Computed values

r²SCAN run on NbSi2 (space group P6_222), C bound to the Nb vacancy, C in 4-fold Si coordination finished: shortest C-Si distance = 1.96 Å, distance of C from the nearest ideal Si site (an occupied one) = 1.68 Å, distance of C from the nearest vacated Nb site = 2.6 Å
r²SCAN run on TiSi2 (space group Cmcm), C trapped at a vacancy of Si, the lowest of the inequivalent Si sites, C next to 2 Si and 2 Ti finished: shortest C-Si distance = 1.98 Å, shortest C-Ti distance = 2.48 Å, distance of C from the nearest ideal Si site (a vacated one) = 0.45 Å